First-principles data

* amorphous InGaZnO4 with a low mass density of 5.24 g cm⁻³, In atom (bonded to 6 O; to 5 O without the defect; 2.72 Å from the defect) at interstitial H (charge -1; as a hydroxyl; nearest metals Zn at 2.4 Å, Ga at 2.6 Å, In at 2.6 Å, In at 2.7 Å and Ga at 2.9 Å): r²SCAN (remark: not checked against measurements; a learned potential made the glass; metals trap two of the electrons, and in HSE06 such forms are almost never as stable as charge +1; without the cell's charged background, about 0.2 eV higher per unit of positive charge; with the core hole its sign may differ) initial-state In 1s core-level binding energy shift relative to the In average in the defect-free film -0.54 eV, initial-state In 1s core-level binding energy shift relative to the same atom in the defect-free structure 0.12 eV
* amorphous phase of In-Ga-Zn-O with 5:1:6 cation stoichiometry, In atom (bonded to 6 O; to 5 O without the defect; 2.75 Å from the defect) at interstitial H (charge -1; as a hydroxyl; nearest metals Zn at 2.4 Å, Zn at 2.5 Å, Zn at 2.5 Å, Ga at 2.7 Å and In at 2.8 Å): r²SCAN (remark: not checked against measurements; a learned potential made the glass; it may ionize in a larger cell; metals trap two of the electrons, and in HSE06 such forms are almost never as stable as charge +1; includes a lasting rearrangement of the glass; without the cell's charged background, about 0.2 eV higher per unit of positive charge; with the core hole its sign may differ) initial-state In 1s core-level binding energy shift relative to the In average in the defect-free film 0.13 eV, initial-state In 1s core-level binding energy shift relative to the same atom in the defect-free structure -0.16 eV
* amorphous phase of In-Ga-Zn-O with 3:2:1 cation stoichiometry, In atom (bonded to 6 O; 3.69 Å from the defect) at an O vacancy holding one H (charge +1; as H on metal; the missing O was bonded to 3 In and 1 Ga; nearest metals In at 1.9 Å, In at 2.2 Å, In at 2.6 Å, Ga at 2.7 Å and In at 3.8 Å): r²SCAN (remark: not checked against measurements; a learned potential made the glass; without the cell's charged background, about 0.2 eV higher per unit of positive charge; with the core hole its sign may differ) initial-state In 1s core-level binding energy shift relative to the In average in the defect-free film 0.05 eV, initial-state In 1s core-level binding energy shift relative to the same atom in the defect-free structure 0.04 eV
* amorphous phase of In-Ga-Zn-O with 10:1:1 cation stoichiometry, In atom (bonded to 5 O; to 6 O without the defect; 2.83 Å from the defect) at an O vacancy holding two H (charge +2; as one H on metal and a hydroxyl; the missing O was bonded to 3 In and 1 Zn; nearest metals In at 1.9 Å, In at 2.3 Å, Zn at 2.6 Å, In at 2.8 Å and In at 3.4 Å): r²SCAN (remark: not checked against measurements; a learned potential made the glass; without the cell's charged background, about 0.2 eV higher per unit of positive charge; with the core hole its sign may differ) initial-state In 1s core-level binding energy shift relative to the In average in the defect-free film 0.07 eV, initial-state In 1s core-level binding energy shift relative to the same atom in the defect-free structure 0.23 eV